{"formula": "Ti2NCl", "sg": "P-3m1", "xc": "MACE-MPA-0 (machine-learned potential)", "remark": "doubtful: it relaxed to a cell whose proportions differ from the given one's by over 8%", "frequency of the lowest Γ-point optical mode (negative values denote imaginary frequencies) [cm^-1]": 111.0}
{"formula": "CrGeTe2", "sg": "P-3m1", "xc": "PET-OMat-S (machine-learned potential)", "frequency of the lowest Γ-point optical mode (negative values denote imaginary frequencies) [cm^-1]": 50.14}
{"formula": "B4N3P", "sg": "P3m1", "xc": "PET-MAD-S 1.6 (machine-learned potential)", "frequency of the lowest Γ-point optical mode (negative values denote imaginary frequencies) [cm^-1]": 230.8}
{"formula": "ordered In0.6Ga0.4", "sg": "I4/mmm", "xc": "DFT (PBE)", "frequency of the lowest Γ-point optical mode (negative values denote imaginary frequencies) [cm^-1]": 31.06}
{"formula": "ordered Hf1.5Ti0.5N", "sg": "Amm2", "xc": "DFT (PBEsol)", "frequency of the lowest Γ-point optical mode (negative values denote imaginary frequencies) [cm^-1]": 37.85}
{"formula": "GaBP2", "sg": "P3m1", "xc": "DFT (PBE)", "frequency of the lowest Γ-point optical mode (negative values denote imaginary frequencies) [cm^-1]": 120.0}
{"formula": "ordered TiSi0.5Ge0.5", "sg": "Pmn2_1", "xc": "MACE-MPA-0 (machine-learned potential)", "frequency of the lowest Γ-point optical mode (negative values denote imaginary frequencies) [cm^-1]": 114.1}
{"formula": "InBiPCl", "sg": "R3m", "xc": "PBE+D3(BJ)", "frequency of the lowest Γ-point optical mode (negative values denote imaginary frequencies) [cm^-1]": 56.63}
{"formula": "PdAuAl4", "sg": "R-3m", "xc": "PET-OMAD-S (machine-learned potential)", "frequency of the lowest Γ-point optical mode (negative values denote imaginary frequencies) [cm^-1]": 76.33}
{"formula": "GaAlNP", "sg": "P3m1", "xc": "DFT (PBE)", "frequency of the lowest Γ-point optical mode (negative values denote imaginary frequencies) [cm^-1]": 120.1}
{"formula": "ScCuP2", "sg": "P4/nmm", "xc": "MACE-MPA-0 (machine-learned potential)", "frequency of the lowest Γ-point optical mode (negative values denote imaginary frequencies) [cm^-1]": -116.2}
{"formula": "MnFeGaBi", "sg": "Pmn2_1", "xc": "MACE-MPA-0 (machine-learned potential)", "frequency of the lowest Γ-point optical mode (negative values denote imaginary frequencies) [cm^-1]": 55.95}